Computed values

[TPSS] W3Au (Fm-3m) (remark: doubtful: the cell and its end members may not have kept one structure): energy of mixing from W and Au in the Im-3m structure = 559.4 meV/atom